Computed values

According to hybrid DFT (HSE06), the point defect Tiᵢ in cubic scandia (space group Ia3̄, #206) (remark: a lower state may be missing; this method missed its lab check on levels) has a zero phonon line (hole capture at charge +2) of 3.13 eV, a relaxation energy (hole capture at charge +2) of 1.09 eV, an emission peak if radiative (hole capture at charge +2) of 2.04 eV and an emission width at 300 K (hole capture at charge +2) of 0.69 eV.